First-principles data

When cubic CsNa2Sb (cesium sodium antimonide) (Fm-3m) is calculated with PET-OMat-S (machine-learned potential), the formation energy per atom is -0.36 eV atom⁻¹.
When trigonal CaMgPd2Ga2 intermetallic (P-3m1) is calculated with MS2, the formation energy per atom is -0.67 eV atom⁻¹.